Computed values

otavite (CCdO₃) by DFT (PBEsol) -> second-order elastic constant C33 101.7 GPa, second-order elastic constant C44 34.95 GPa, polycrystalline Poisson's ratio ν (Hill average) 0.347, polycrystalline longitudinal sound velocity 5.490 km s⁻¹, transverse wave speed cT in a polycrystalline solid 2.658 km s⁻¹, Debye temperature from elastic wave velocities 394.1 K
PdSi₂Zr₂ [P4/mbm] by DFT (PBEsol) -> second-order elastic constant C33 244.7 GPa, second-order elastic constant C44 126.0 GPa, polycrystalline Poisson's ratio ν (Hill average) 0.257, polycrystalline longitudinal sound velocity 6.489 km s⁻¹, transverse wave speed cT in a polycrystalline solid 3.711 km s⁻¹, Debye temperature from elastic wave velocities 481.3 K
Ni₂TiWZn₂ [P3̄m1] by DFT (PBEsol) -> second-order elastic constant C33 359.3 GPa, second-order elastic constant C44 55.12 GPa, ħω_p (directional average) 3.644 eV, Drude plasma frequency for light polarized in the basal plane 2.979 eV, unscreened plasma frequency along c 4.701 eV, ρ0λ averaged over transport directions 15.17 10⁻¹⁶ Ω m²
AuSc₃Si₂Y₃ [P6̄2m] by DFT (PBEsol) -> second-order elastic constant C33 99.78 GPa, second-order elastic constant C44 54.99 GPa, polycrystalline Poisson's ratio ν (Hill average) 0.328, polycrystalline longitudinal sound velocity 4.746 km s⁻¹, transverse wave speed cT in a polycrystalline solid 2.400 km s⁻¹, Debye temperature from elastic wave velocities 284.3 K
CaLiSb [I4/mmm] by DFT (PBEsol) -> second-order elastic constant C33 77.81 GPa, second-order elastic constant C44 15.27 GPa, polycrystalline Poisson's ratio ν (Hill average) 0.253, polycrystalline longitudinal sound velocity 4.214 km s⁻¹, transverse wave speed cT in a polycrystalline solid 2.424 km s⁻¹, Debye temperature from elastic wave velocities 272.8 K
MgNb₂Sc [P4/mmm] by HSE06 hybrid DFT -> second-order elastic constant C33 148.3 GPa, second-order elastic constant C44 78.35 GPa, polycrystalline Poisson's ratio ν (Hill average) 0.300
As₃GaIn₃N [P3m1] by DFT (PBEsol) -> second-order elastic constant C33 135.7 GPa, second-order elastic constant C44 24.50 GPa, polycrystalline Poisson's ratio ν (Hill average) 0.319, empirically estimated Vickers hardness 4.164 GPa, polycrystalline longitudinal sound velocity 4.226 km s⁻¹, transverse wave speed cT in a polycrystalline solid 2.179 km s⁻¹
Al₃As₂BN₂ [P3m1] by HSE06 hybrid DFT -> second-order elastic constant C33 301.3 GPa, second-order elastic constant C44 55.17 GPa, polycrystalline Poisson's ratio ν (Hill average) 0.259, polycrystalline longitudinal sound velocity 7.614 km s⁻¹, transverse wave speed cT in a polycrystalline solid 4.343 km s⁻¹, Debye temperature from elastic wave velocities 596.6 K
YPdMgGe2 [I-4m2] by HSE06 hybrid DFT -> second-order elastic constant C33 171.8 GPa, second-order elastic constant C44 65.90 GPa, polycrystalline Poisson's ratio ν (Hill average) 0.258, polycrystalline longitudinal sound velocity 5.116 km s⁻¹, transverse wave speed cT in a polycrystalline solid 2.921 km s⁻¹, Debye temperature from elastic wave velocities 363.4 K
RhSi₃Sr [I4mm] by DFT (PBEsol) -> second-order elastic constant C33 186.5 GPa, second-order elastic constant C44 60.53 GPa, ħω_p (directional average) 4.337 eV, Drude plasma frequency for light polarized in the basal plane 4.174 eV, unscreened plasma frequency along c 4.646 eV, ρ0λ averaged over transport directions 16.32 10⁻¹⁶ Ω m²
H₅IrSr₂ [I4mm] by SOGGA -> second-order elastic constant C33 94.33 GPa, second-order elastic constant C44 27.15 GPa, polycrystalline Poisson's ratio ν (Hill average) 0.238, polycrystalline longitudinal sound velocity 3.865 km s⁻¹, transverse wave speed cT in a polycrystalline solid 2.266 km s⁻¹, Debye temperature from elastic wave velocities 314.9 K
InSe₂Y [R3̄m] by SOGGA -> second-order elastic constant C33 84.58 GPa, second-order elastic constant C44 31.51 GPa, polycrystalline Poisson's ratio ν (Hill average) 0.248, polycrystalline longitudinal sound velocity 3.722 km s⁻¹, transverse wave speed cT in a polycrystalline solid 2.154 km s⁻¹, Debye temperature from elastic wave velocities 238.3 K